First-principles data

LAK on r²SCAN geometries predicts that an O atom (bonded to 1 In and 3 Zn; 3.25 Å from the defect) at interstitial H (charge -1; as H on metal; nearest metals Ga at 1.7 Å, Zn at 1.7 Å, Zn at 2.8 Å, Ga at 3.1 Å and Zn at 3.2 Å) in amorphous InGaZnO4 (remark: such values missed their lab check; a learned potential made the glass; usually not the lowest form at this charge) has a ¹⁷O NMR quadrupolar coupling parameter C_Q of 2.53 MHz.